DFT results

DFT-PBEsol predicts that a (001) film of Cu3Sn (about 10 Å thick, with Al for the outermost Sn) has a mean NN distance of 2.531 Å, a geometric thickness (center to center of the outermost atoms) of 7.421 Å and a distance from a substituent to the closest unsubstituted atom of the slab of 2.508 Å.

DFT-HSE06 predicts that chalcopyrite AlAs<sub>2</sub>Ga(110) surface (film thickness 14.0 Å) has a mean NN distance of 2.444 Å, a slab thickness between the outermost nuclei of 12.51 Å and a minimum nearest-neighbour distance of 2.419 Å.

DFT-r2SCAN gives orthorhombic Ni<sub>3</sub>RhSi<sub>2</sub>(010) surface [Pmc2<sub>1</sub>] (film thickness 13.8 Å) a mean NN distance of 2.273 Å, a slab thickness between the outermost nuclei of 12.37 Å and a minimum nearest-neighbour distance of 2.192 Å.

DFT-r2SCAN predicts that tetragonal GaSiZr<sub>4</sub>(101) surface [P4/mcc] (film thickness 4.1 Å) has a mean NN distance of 2.771 Å, a slab thickness between the outermost nuclei of 2.631 Å and a minimum nearest-neighbour distance of 2.688 Å.

DFT-HSE06 predicts that the (11-20) surface of MgBe2Zn2S5 [R3m] (3.7 Å film) has a mean NN distance of 2.137 Å, a slab thickness between the outermost nuclei of 2.521 Å and a minimum nearest-neighbour distance of 1.996 Å.

DFT-r2SCAN gives rhombohedral CRhV<sub>2</sub>(11-20) surface [R3m] (film thickness 7.1 Å) a mean NN distance of 2.095 Å, a slab thickness between the outermost nuclei of 5.872 Å and a minimum nearest-neighbour distance of 1.942 Å.

DFT-r2SCAN gives tetragonal Mg<sub>2</sub>Pd(100) surface [I4/mcm] (film thickness 9.5 Å) a mean NN distance of 2.661 Å, a slab thickness between the outermost nuclei of 8.250 Å and a minimum nearest-neighbour distance of 2.640 Å.

r2SCAN+D3(BJ) gives an ultrathin sheet of monoclinic S<sub>4</sub>Se<sub>4</sub>Sn<sub>3</sub>Ta [Pm] (2 monolayers) a mean NN distance of 2.544 Å, a geometric thickness (center to center of the outermost atoms) of 9.275 Å and an average interlayer spacing of 6.076 Å.

DFT-r2SCAN gives the (010) surface of SrMg3SnN4 [Cm] (3.4 Å film) a mean NN distance of 2.007 Å, a slab thickness between the outermost nuclei of 1.725 Å and a minimum nearest-neighbour distance of 1.924 Å.

DFT-r2SCAN predicts that the (100) surface of TaSi2C3 [I-4m2] (9.5 Å film) has a mean NN distance of 1.896 Å, a slab thickness between the outermost nuclei of 8.320 Å and a minimum nearest-neighbour distance of 1.787 Å.

DFT-r2SCAN predicts that orthorhombic As<sub>3</sub>Ga<sub>5</sub>PSb(010) surface [Imm2] (film thickness 4.0 Å) has a mean NN distance of 2.389 Å, a slab thickness between the outermost nuclei of 3.515 Å and a minimum nearest-neighbour distance of 2.276 Å.

DFT-HSE06 gives the (001) surface of NaAlSe2 [C2/m] (16.9 Å film) a mean NN distance of 2.474 Å, a slab thickness between the outermost nuclei of 15.82 Å and a minimum nearest-neighbour distance of 2.217 Å.

DFT-r2SCAN predicts that the (100) surface of MgYSc [P4/nmm] (8.4 Å film) has a mean NN distance of 3.180 Å, a slab thickness between the outermost nuclei of 6.887 Å and a minimum nearest-neighbour distance of 3.049 Å.

DFT-HSE06 predicts that monoclinic PbSSeSn(010) surface [Cm] (film thickness 10.6 Å) has a mean NN distance of 2.631 Å, a slab thickness between the outermost nuclei of 8.351 Å and a minimum nearest-neighbour distance of 2.420 Å.

DFT-r2SCAN predicts that monoclinic Hf<sub>4</sub>S(001) surface [P2/c] (film thickness 5.7 Å) has a mean NN distance of 2.548 Å, a slab thickness between the outermost nuclei of 4.093 Å and a minimum nearest-neighbour distance of 2.483 Å.

DFT-r2SCAN predicts that orthorhombic CuMo<sub>5</sub>Nb<sub>6</sub>(001) surface [Immm] (film thickness 13.5 Å) has a mean NN distance of 2.708 Å, a slab thickness between the outermost nuclei of 11.29 Å and a minimum nearest-neighbour distance of 2.641 Å.

DFT-r2SCAN gives orthorhombic AgAuLa<sub>2</sub>Mg<sub>4</sub>(110) surface [Amm2] (film thickness 6.0 Å) a mean NN distance of 2.826 Å, a slab thickness between the outermost nuclei of 5.313 Å and a minimum nearest-neighbour distance of 2.678 Å.

DFT-r2SCAN gives tetragonal AgCu<sub>7</sub>(100) surface [I4/mmm] (film thickness 9.1 Å) a mean NN distance of 2.491 Å, a slab thickness between the outermost nuclei of 7.654 Å and a minimum nearest-neighbour distance of 2.427 Å.

DFT-r2SCAN predicts that tetragonal MgNi<sub>4</sub>Sc<sub>5</sub>(110) surface [P4/mmm] (film thickness 6.7 Å) has a mean NN distance of 2.665 Å, a slab thickness between the outermost nuclei of 4.535 Å and a minimum nearest-neighbour distance of 2.498 Å.

DFT-PBEsol gives tetragonal Pb<sub>3</sub>S<sub>4</sub>SeSn<sub>2</sub>(110) surface [I4mm] (film thickness 11.7 Å) a mean NN distance of 2.695 Å, a slab thickness between the outermost nuclei of 8.821 Å and a minimum nearest-neighbour distance of 2.568 Å.

DFT-PBEsol predicts that the (010) surface of BiAs3Se6 [P21/m] (7.7 Å film) has a mean NN distance of 2.460 Å, a slab thickness between the outermost nuclei of 6.629 Å and a minimum nearest-neighbour distance of 2.339 Å.

DFT-PBEsol predicts that a (110) film of LiCl (about 12 Å thick, with Ag for the outermost Li) has a mean NN distance of 2.296 Å, a geometric thickness (center to center of the outermost atoms) of 10.64 Å and a distance from a substituent to the closest unsubstituted atom of the slab of 2.353 Å.

DFT-r2SCAN predicts that tetragonal IrNiSn<sub>4</sub>(101) surface [P4/mmm] (film thickness 14.5 Å) has a mean NN distance of 2.686 Å, a slab thickness between the outermost nuclei of 12.77 Å and a minimum nearest-neighbour distance of 2.633 Å.

DFT-PBEsol predicts that cubic EuGePt(001) surface [P2<sub>1</sub>3] (film thickness 12.9 Å) has a mean NN distance of 2.601 Å, a slab thickness between the outermost nuclei of 12.01 Å and a minimum nearest-neighbour distance of 2.369 Å.

DFT-r2SCAN predicts that orthorhombic Al<sub>4</sub>HfNi<sub>2</sub>Y(010) surface [Amm2] (film thickness 8.1 Å) has a mean NN distance of 2.478 Å, a slab thickness between the outermost nuclei of 6.481 Å and a minimum nearest-neighbour distance of 2.396 Å.

DFT-HSE06 predicts that tetragonal BaCrO<sub>4</sub>(110) surface [I4<sub>1</sub>/amd] (film thickness 5.6 Å) has a mean NN distance of 1.802 Å, a slab thickness between the outermost nuclei of 4.600 Å and a minimum nearest-neighbour distance of 1.612 Å.

DFT-PBEsol gives orthorhombic BiCuS<sub>2</sub>(100) surface [Fdd2] (film thickness 5.7 Å) a mean NN distance of 2.345 Å, a slab thickness between the outermost nuclei of 3.995 Å and a minimum nearest-neighbour distance of 2.230 Å.

DFT-PBEsol gives a (010) film of MgCd4Se5 (about 9 Å thick ({110} on the underlying cubic axes), with S for the outermost Se) a mean NN distance of 2.488 Å, a geometric thickness (center to center of the outermost atoms) of 6.486 Å and a distance from a substituent to the closest unsubstituted atom of the slab of 2.411 Å.

DFT-HSE06 gives the (010) surface of CdHg2Zn2Te5 [R3m] (4.5 Å film) a mean NN distance of 2.657 Å, a slab thickness between the outermost nuclei of 2.932 Å and a minimum nearest-neighbour distance of 2.582 Å.

DFT-HSE06 predicts that orthorhombic Ba<sub>5</sub>P<sub>4</sub>(001) surface [Cmce] (film thickness 4.2 Å) has a mean NN distance of 2.923 Å, a slab thickness between the outermost nuclei of 2.489 Å and a minimum nearest-neighbour distance of 2.232 Å.

DFT-r2SCAN gives tetragonal B<sub>2</sub>Ta(100) surface [I4<sub>1</sub>/amd] (film thickness 9.5 Å) a mean NN distance of 1.974 Å, a slab thickness between the outermost nuclei of 8.058 Å and a minimum nearest-neighbour distance of 1.757 Å.

DFT-r2SCAN gives monoclinic C<sub>6</sub>NbTi<sub>5</sub>(010) surface [C2/m] (film thickness 9.2 Å) a mean NN distance of 2.078 Å, a slab thickness between the outermost nuclei of 7.630 Å and a minimum nearest-neighbour distance of 2.025 Å.